| compound | functional | energy from the start [eV] |
|---|---|---|
| Si: silicon with 3 As added and 2 Si removed, in charge state +2, structure a739fc | PBEsol | -0.55 |